ScSr2BiO6 in Imm2
functional: optB86b-vdW
remark: doubtful
mh* (harmonic average over directions): 1.199 m_e

AlBP2 in P3m1, +1% biaxial strain in the (0001) plane
functional: DFT-PBEsol
mh* (harmonic average over directions): 0.432 m_e
strain energy: 2.233 meV per atom
average in-plane stress (tensile positive): 2.275 GPa